According to r²SCAN+rVV10, the band of the Se-H stretch of SeH bonded to Hf (one mode per cell) at the reacting site after the step O-HfCl3* + H2Se → O-HfCl2(SeH)* + HCl (earlier: HfCl4 binds at O-H and loses Cl as HCl) on (101)-oriented alpha-cristobalite SiO2 with 4.9 Q3 Si-OH surface sites per nm² (1.6 nm² surface cell) (remark: the product may have lower forms) has a mean bond distance of the stretching bonds of 1.470 Å and a longitudinal interatomic force constant (Cartesian IFC) of the bond of 21.0 eV/Å².
According to r²SCAN-D4//ωB97X-D3(BJ), the gas-phase formation of TiH4 and SiH3Cl from TiH3Cl and SiH4 via ligand exchange (remark: not checked against measurements; the saddle lies below the separated products) has an enthalpic barrier at 298 K from infinitely separated reactants along the singlet reaction path of 86.9 kJ/mol.